bare NiAl (110) substrate, surface Ni atom (bonded to 6 Al and 4 Ni, and to S of the adsorbate; 0.1 Å above the adsorbate-free surface's top heavy atom) beside intact adsorbed BuSH, 1.08 nm⁻² coverage / r2SCAN+rVV10 / shortest bond length Ni-Al 2.51 Å / longest bond length Ni-Al 2.54 Å / shortest bond length Ni-Ni 2.91 Å / longest bond length Ni-Ni 2.96 Å / bond length Ni-S (to the adsorbate) 2.24 Å
a-InGaZnO<sub>4</sub> obtained at a quenching rate of 270 K ps⁻¹, O atom (bonded to 1 In, 1 Ga and 2 Zn; 4.00 Å from the defect) at interstitial H (charge -1; as a hydroxyl; nearest metals Zn at 2.5 Å, Ga at 2.6 Å, Zn at 2.6 Å, Ga at 2.8 Å and In at 2.8 Å) / HSE06 on r2SCAN geometries (remark: such values missed their lab check; a learned potential made the glass; it may ionize in a larger cell; metals trap two of the electrons, and in HSE06 such forms are almost never as stable as charge +1) / quadrupole coupling C_Q of ¹⁷O 2.72 MHz
gas-phase dissociative electron attachment e⁻ + RhCp(PMe3) → Rh(PMe3)⁻ + Cp / PBE0-D3(BJ)//ωB97X-D3(BJ) (remark: not checked against measurements; a ground state's spin is unsure) / thermochemical threshold energy at 0 K 2.72 eV
aqueous cleavage of the Si-O bond of SiF2-O in the ring SiF2O(SiH2O)3 (a cluster model of SiO2) by acid hydrolysis with H3O⁺, 3 extra explicit H2O, [etchant] = 1 M, associative pathway / ωB97M-V/C-PCM//B3LYP-D4 (remark: this method missed its lab check; probably too high, as the hydronium must stay beside the bond) / Gibbs energy barrier at 25 °C (largest rise from the reactants or any minimum reached first) 105.5 kJ/mol / log10 of the Eyring rate per bond in s⁻¹ (25 °C, 1 mol/L of etchant) -5.7